Crystal  Space group  Theory  Mean atomic volume [Å³/atom]
ReNi4Pd2Zn  No. 115  r²SCAN  12